First-principles data

| formula | system | method | remark | result |
|---|---|---|---|---|
| a free-standing (001) film of 6 cation layers cut from monoclinic (P21/c) HfO2 | with 1 × (O replaced by 2 Cl) on each face per 26 Å² cell | r²SCAN+rVV10 | not checked against measurements | surface formation energy (mean of both faces, relative to the crystal and free HCl and H2O at 0 K) 0.9 J m⁻²; energy measured from bulk monoclinic (P21/c) and reservoirs of free HCl and H2O at 0 K 234.0 meV per cation; reaction energy relative to the bare film per O replaced by 2 Cl, consuming HCl and releasing H2O (negative if favorable) -1.942 eV; unsigned vacuum potential jump ΔV_vac between opposite faces 0.00 eV; Δ(E_vac − E_VBM) relative to the bare film (bulk VBM, mean of the two faces) 0.61 eV |
| unsupported (001) nanosheet comprising 6 cationic layers of m-Hf0.5Zr0.5O2 (P21/c) | hafnium planes alternating with zirconium planes, each surface having 2 oxygen atom(s) per 27 Å² cell replaced with 2 fluorine atoms apiece | PBEsol on r²SCAN+rVV10 geometries | not checked against measurements | surface formation energy (mean of both faces, relative to the crystal and free HF and H2O at 0 K) -0.9 J m⁻²; energy measured from bulk monoclinic (P21/c) and reservoirs of free HF and H2O at 0 K -251.1 meV per cation; E_rel of the parent crystal (reference: bulk monoclinic P21/c) 0.1 meV per cation; reaction energy relative to the bare film per O replaced by 2 F, consuming HF and releasing H2O (negative if favorable) -2.098 eV; unsigned vacuum potential jump ΔV_vac between opposite faces 0.01 eV |